Computed values

## Y4AsPTe2 [P2/m]
r²SCAN+rVV10 results
elastic constant C46: 22.0 GPa

## ErSCl [Pmmn, no. 59]
r²SCAN+rVV10 results
elastic constant C44: 9.0 GPa
elastic constant C55: 12.3 GPa
elastic constant C66: 28.1 GPa

## K3Ba2CeO6 [C2/m, no. 12]
DFT-r2SCAN results
mean atoms-in-molecules (AIM) basin volume for K: 20.6 Å³
mean atoms-in-molecules (AIM) basin volume for Ba: 24.9 Å³
mean atoms-in-molecules (AIM) basin volume for Ce: 16.1 Å³
mean atoms-in-molecules (AIM) basin volume for O: 17.8 Å³

## ScZr4S8 [R-3m, no. 166]
DFT-r2SCAN results
interband contribution to ε2 at 0.5 eV: 7.1
interband contribution to ε2 at 0.75 eV: 6.2
interband contribution to ε2 at 1 eV: 2.5
interband contribution to ε2 at 1.25 eV: 1.2
interband contribution to ε2 at 1.5 eV: 2.1
interband contribution to ε2 at 2 eV: 2.0

## La4ScZn5 [P4/mmm, no. 123]
DFT-r2SCAN results
Curie-Weiss temperature θCW: 46 K

## Ni9AlAs2 [P4/mmm]
DFT-r2SCAN results
ratio of absorption cross-section to particle volume for a small sphere suspended in water at wavelengths of 400 to 700 nm: 18 μm²/μm³
ratio of absorption cross-section to particle volume for a small sphere suspended in water at wavelengths of 700 to 1350 nm: 2.3 μm²/μm³

## Ba2Pt8P [Amm2, no. 38]
DFT-r2SCAN results
minimum platinum–phosphorus bond distance d_min: 2.28 Å
nearest-neighbour Pt–Pt distance: 2.69 Å
minimum barium–platinum bond distance d_min: 3.12 Å

## LaNiN3 [Cmmm]
DFT-r2SCAN results
La-site Vzz: 11.6 ×10²¹ V/m²
ηQ(La): 0.67
magnitude of the La quadrupole coupling constant: 58.0 MHz
highest La NQR frequency: 11.8 MHz
Ni-site Vzz: -1.86 ×10²¹ V/m²
ηQ(Ni): 0.06

## LaCu2O4 [I41/a, no. 88]
DFT-r2SCAN results
bulk-to-shear modulus ratio: 3.05
longitudinal acoustic velocity: 5.91 km s⁻¹
transverse acoustic velocity: 2.82 km s⁻¹
average elastic wave velocity vm: 3.17 km s⁻¹
TD: 412 K
minimal lattice thermal conductivity (k_min): 1.2 W/m-K

## Sr2Ca3Pd4 [P21/c, no. 14]
DFT-r2SCAN results
plasma frequency ωp: 2.52 eV
rms band velocity at the Fermi level: 4.10 ×10⁵ m/s
product of electrical resistivity ρ and carrier mean free path λ: 33.7 ×10⁻¹⁶ Ω m²
minimum plasma energy ħω_p: 2.40 eV
highest plasma frequency ωp in any direction: 2.57 eV
product of bulk resistivity and mean free path (ρ0λ) along the optimal axis: 31.4 ×10⁻¹⁶ Ω m²

## Sr3Au2Ge2 [C2/m, no. 12]
DFT-r2SCAN results
modulus of rigidity: 22.9 GPa
modulus of elasticity in tension: 59.0 GPa
Poisson's ratio (μ): 0.29
ρ_calc: 6.82 g/cc
bulk modulus −V(∂P/∂V): 45.4 GPa
universal elastic anisotropy (AU): 0.25

## K2TlGaO4 [I-4, no. 82]
DFT-r2SCAN results
⟨q_Bader⟩(K): 0.84 e
⟨q_Bader⟩(Tl): 1.44 e
⟨q_Bader⟩(Ga): 1.87 e
⟨q_Bader⟩(O): -1.25 e

## Mo2FeNi3 [P63/mmc]
DFT-r2SCAN results
resistivity × MFP, worst axis: 22.3 ×10⁻¹⁶ Ω m²
spin polarisation of the current: 55 %

## Na4GeO4 [P-1]
DFT-r2SCAN results
mean atoms-in-molecules (AIM) basin volume for Na: 8.9 Å³
mean atoms-in-molecules (AIM) basin volume for Ge: 8.5 Å³
mean atoms-in-molecules (AIM) basin volume for O: 19.2 Å³

## ScNiIrIn [F-43m, no. 216]
DFT-r2SCAN results
minimum nickel–indium bond distance d_min: 2.75 Å
minimum scandium–iridium bond distance d_min: 2.75 Å
minimum scandium–nickel bond distance d_min: 2.75 Å

## C10H19NO6 [P1, no. 1]
r²SCAN+rVV10 results
elastic constant C11: 22.0 GPa
elastic constant C12: 12.3 GPa
elastic constant C13: 13.1 GPa
elastic constant C22: 37.9 GPa
elastic constant C23: 12.2 GPa
elastic constant C33: 54.9 GPa

## MgAg3ZnGa [P21/m, no. 11]
DFT-r2SCAN results
interband contribution to ε2 at 0.5 eV: 140
interband contribution to ε2 at 0.75 eV: 101
interband contribution to ε2 at 1 eV: 63
interband contribution to ε2 at 1.25 eV: 44
interband contribution to ε2 at 1.5 eV: 28
interband contribution to ε2 at 2 eV: 14

## CaLaSi [Pnma, no. 62]
DFT-r2SCAN results
mean atoms-in-molecules (AIM) basin volume for Ca: 15.5 Å³
mean atoms-in-molecules (AIM) basin volume for La: 29.3 Å³
mean atoms-in-molecules (AIM) basin volume for Si: 41.7 Å³

## RbInTe2 [I4/mcm, no. 140]
r²SCAN+rVV10 results
in-plane (ab) hole effective mass: 0.75 m0
hole effective mass along c: 1.1 m0

## PrNiSb2 [P4/nmm]
DFT-r2SCAN results
Ni-site Vzz: 0.63 ×10²¹ V/m²
ηQ(Ni): 0.00
magnitude of the Ni quadrupole coupling constant: 2.45 MHz
highest Ni NQR frequency: 1.23 MHz

## C11H6F5NO2 [P-1]
DFT-HSE06 results
computed smallest valence-to-conduction band separation at the same k-point: 3.54 eV
computed Eg (with SOC): 3.54 eV

## Ba2FeV2O9 [P21/m]
r²SCAN+U results
electron effective mass along the b axis: 4.4 m0
me* at 6° from c: 13 m0
electron effective mass at 6° from the normal to the bc plane: 43 m0

## Fr3Rb2Br5 [C2/m]
r²SCAN+rVV10 results
effective electron mass at 15° to the ab-plane normal: 0.37 m0
effective electron mass m*e (⊥ to that direction): 0.35 m0

## SrPt2AlGe [P4/nmm, no. 129]
DFT-r2SCAN results
real part ε1 of the complex permittivity for 633 nm light: -9.4
imaginary dielectric function ε2(633 nm): 8.9

## Pt3IrTe8 [C2/m, no. 12]
r²SCAN+rVV10 results
DOS at EF with SOC: 0.18 per eV per atom

## CsRb2Cd2Cl7 [I4/mmm, no. 139]
r²SCAN+rVV10 results
mean atoms-in-molecules (AIM) basin volume for Cs: 36.0 Å³
mean atoms-in-molecules (AIM) basin volume for Rb: 29.2 Å³
mean atoms-in-molecules (AIM) basin volume for Cd: 15.3 Å³
mean atoms-in-molecules (AIM) basin volume for Cl: 31.9 Å³

## Y8PtSe4S3 [R-3m, no. 166]
DFT-r2SCAN results
B0: 80 GPa

## Ag2MgCl6 [P21/c, no. 14]
r²SCAN+rVV10 results
hole effective mass along the b axis: 2.2 m0
effective hole mass along a direction 11° from the a axis: 5.5 m0
hole effective mass at 11 degrees from the direction perpendicular to the ab plane: 16 m0

## FeCoAlGe [F-43m]
DFT-r2SCAN results
CIE 1976 lightness: 76
a*: 3
color parameter b*: 6
C*: 7

## LiYbAs [Pnma, no. 62]
DFT-r2SCAN results
⟨q_Bader⟩(Li): 0.85 e
⟨q_Bader⟩(Yb): 1.33 e
⟨q_Bader⟩(As): -2.18 e

## FeRhIr4 [Pmmm, no. 47]
DFT-r2SCAN results
DOS at EF with SOC: 0.94 per eV per atom
cohesive energy Ec including the spin-orbit interaction: 5.96 eV/atom

## Mg4In3Sn2 [P-1, no. 2], recoil-free γ-ray resonance absorption by tin-119
DFT-r2SCAN results
Sn IS vs. CaSnO3 or SnO2: 2.42 mm/s
quadrupole splitting ΔEQ of Sn: -0.78 mm/s
Sn-site Vzz: 9.08 ×10²¹ V/m²
ηQ(Sn): 0.50